Computed values

compound & symmetry & system & theory & remark & surface energy per unit area [J/m^2] \\
\hline
Sr3Ca5Mn8O24 & Pmc21 & (110) surface & r2SCAN+U & - & 1.54 \\
InPd$_{14}$CoTh$_{4}$ (001) surface & C2/m & - & DFT (PBEsol) & - & 1.45 \\
NiFeP (11-21) surface & P-62m & - & DFT (r2SCAN) & - & 1.29 \\
AgThSbO (102) surface & P4/nmm & - & DFT (r2SCAN) & - & 0.81 \\
Al$_{2}$BeSiN$_{4}$ (100) surface & Pmn2$_{1}$ & - & DFT (r2SCAN) & - & 2.47 \\
paramontroseite VO2 & Pnma & (101) surface & DFT (r2SCAN) & - & 0.53 \\
SrCO3 & C2/c & (111) surface & DFT (r2SCAN) & - & 0.07 \\
PtRhMn$_{2}$ (110) surface & Pmmm & - & DFT (r2SCAN) & - & 1.93 \\
MoMg$_{3}$N$_{4}$ (10-12) surface & P-6m2 & - & DFT (r2SCAN) & may be polar & 1.33 \\
FeMn$_{3}$Ti$_{4}$ (211) surface & Im-3m & - & DFT (r2SCAN) & - & 2.08 \\
BiCaNaO$_{4}$ (101) surface & Pnma & - & DFT (r2SCAN) & may be polar & 0.94 \\
Zn2Co3MoS8 & P-43m & (210) surface, no spin & DFT (r2SCAN) & may be polar & 1.10 \\
FeMn$_{3}$ (311) surface & P4/mmm & - & DFT (r2SCAN) & - & 2.18 \\
Co7NiSi16 & Fm-3m & (110) surface, no spin & DFT (r2SCAN) & - & 1.92 \\
TaNb8Ge & R-3m & (10-11) surface & DFT (r2SCAN) & - & 2.42 \\
YNi2Pd4 & Cmmm & (100) surface & DFT (PBEsol) & - & 1.85 \\